Task: estimate the r2SCAN meta-GGA result for a (100) film of HfTi2Al2 (about 7 Å thick (on the ordered crystal's own axes)).
Answer: work function 3.9 eV

Task: estimate the rVV10 result for TaNb2Ge2 [P4/mbm, tetragonal] (remark: doubtful: it includes the strain energy of another functional's geometry).
Answer: formation energy -0.3 eV per atom

Q: What does TASK give for Hf at the Ta position (HfTa) in KTaO3 [C2/m, monoclinic] (1 in 6)?
A: The net spin moment of the cell is 1 μB and the largest spin moment on one atom is 0.491 μB.

Q: What does TPSS give for CsKS2 [P-62m, hexagonal] (remark: doubtful)?
A: The hole mass (harmonic mean over directions) is 2.868 m_e.

Task: estimate the SevenNet-l3i5 (machine-learned potential) result for NdIrInAl3Ga [Fmmm, orthorhombic] (remark: not the ground state).
Answer: bulk modulus 88 GPa

Task: estimate the HISS result for the (100) surface of WP2 [Cmc21] (4.7 Å film) (remark: doubtful).
Answer: density of states within about 0.2 eV of the Fermi level 0.373 states/eV per atom

Task: estimate the HSE06 hybrid DFT result for MgY2MnB [P4/mmm, tetragonal].
Answer: magnetic moment 0.5 μB per atom

Q: What does DFT-LDA give for Ti2NiZn5 [I4/mmm, tetragonal]?
A: The density of states within about 0.2 eV of the Fermi level is 0.669 states/eV per atom.

Q: What does HSEsol give for Ag3VS3Se [R3m, rhombohedral]?
A: The onset of strong absorption (10 per μm) is 2.318 eV, the reflectance at 589 nm is 24.88 %, the refractive index at 589 nm is 2.985, the extinction coefficient at 589 nm is 0.118, the refractive index at 193 nm is 1.800 and the extinction coefficient at 193 nm is 0.811.

Task: estimate the r2SCAN meta-GGA result for Cs4BeAsP [R3m, rhombohedral].
Answer: electron effective mass 0.35 electron masses

Task: estimate the r2SCAN+D3(BJ)-ATM result for a sheet of CdPSe2S [C2/m] (1 layer).
Answer: electron effective mass 0.23 electron masses

Task: estimate the r2SCAN meta-GGA result for Pt at the Pd position (PtPd) in ScPdP [P31m, trigonal] (1 in 9).
Answer: substitution energy -0.1 eV

Task: estimate the HSE06 hybrid DFT result for Au substituting for Ga (site 2 of 3) in Ca2ZnGa4Al3 [C222] (1 in 12).
Answer: density of states within about 0.4 eV of the Fermi level 0.184 states/eV per atom

Q: What does HSE12s give for a (0 0 1)-oriented surface of Sr7Ca3 [P-1, triclinic] (10.2 Å film)?
A: The work function is 2.7 eV.

Q: What does r2SCAN meta-GGA give for a neutral C-on-Ni antisite (CNi) in Y2NiCuC [P4/mmm, tetragonal] (30-atom cell, from the pure elements)?
A: The formation energy is 1.8 eV.

Task: estimate the DFT-LDA result for Cu substituting for Ni in Mg2Ni3As [R-3m] (1 in 12).
Answer: density of states within about 0.4 eV of the Fermi level 0.504 states/eV per atom

Q: What does r2SCAN meta-GGA give for AlB2-type WB2?
A: The density of states within about 0.4 eV of the Fermi level is 0.424 states/eV per atom.

Task: estimate the DFT (PBEsol) result for Au4In5Sn3 [I-42m, tetragonal].
Answer: calculated band gap 0.0 eV

Task: estimate the r2SCAN meta-GGA result for Y4AlSe2 [Cmcm, orthorhombic].
Answer: density of states within about 0.4 eV of the Fermi level 0.643 states/eV per atom

Task: estimate the r2SCAN meta-GGA result for a (11-20)-oriented surface of RhCo5Ni [R3m, rhombohedral] (3.8 Å film).
Answer: surface energy 2.4 J/m²

Task: estimate the TASK result for Pt7Cu [Fm-3m, cubic].
Answer: density of states within about 0.4 eV of the Fermi level 1.075 states/eV per atom

Task: estimate the r2SCAN meta-GGA result for a (1 0 0)-oriented surface of LaPtBN [P4/nmm, tetragonal] (3.8 Å film).
Answer: density of states within about 0.2 eV of the Fermi level 0.513 states/eV per atom

Task: estimate the DFT (PBEsol) result for a (1 1 1)-oriented surface of Tl2ReCl6 [Fm-3m, cubic] (16.9 Å film) (remark: not the ground state).
Answer: surface energy 0.1 J/m²

Q: What does r2SCAN meta-GGA give for MgTiZn2 [Fm-3m, cubic]?
A: The density of states within about 0.2 eV of the Fermi level is 0.494 states/eV per atom and the mean Fermi velocity is 3.753 10⁵ m/s.

In the lab, ZnTe (F-43m) shows an electron affinity of 3.5 eV (300 K).
Task: estimate the vdW-DF2 result for a (1 0 0)-oriented surface of ZnTe [P42/mnm, tetragonal] (14.8 Å film).
Answer: electron affinity 4.2 eV

Q: What does PET-OMat-S (machine-learned potential) give for CaMnRhP2 [I-4m2, tetragonal]?
A: The elastic constant C44 is 72.94 GPa, the Poisson's ratio (Hill average) is 0.179, the longitudinal speed of sound in a polycrystal is 5.668 km/s, the transverse speed of sound in a polycrystal is 3.542 km/s and the elastic Debye temperature is 465.3 K.

Task: estimate the r2SCAN meta-GGA result for the (001) surface of MnRu3 [Pmmn] (9.2 Å film).
Answer: work function 4.6 eV

Q: What does r2SCAN meta-GGA give for Sn at the Si position (SnSi) (site 4 of 4) in Si7C2Ge5 [C2, monoclinic] (1 in 21)?
A: The substitution energy is 0.6 eV.

Task: estimate the HSE06 hybrid DFT result for a (1 0 0)-oriented surface of Sc4TiSb5 [I4/mmm, tetragonal] (8.1 Å film) (remark: doubtful: it includes the strain energy of another functional's geometry).
Answer: surface energy 1.1 J/m²

Q: What does HSE12s give for the (11-20) surface of ZrTiB4 [P6/mmm] (7.7 Å film) (remark: doubtful: it includes the strain energy of another functional's geometry)?
A: The surface energy is 4.1 J/m².

Q: What does DFT-LDA give for Mg3HfZr2Ni3 [Amm2, orthorhombic] (remark: doubtful: it includes the strain energy of another functional's geometry)?
A: The formation energy is -0.2 eV per atom.

Task: estimate the r2SCAN+D4 result for Cl at the F position (ClF) (5-fold site) in Rb2CuF5 [P4/mmm, tetragonal] (1 in 20).
Answer: net spin moment of the cell 4 μB and largest spin moment on one atom 1.188 μB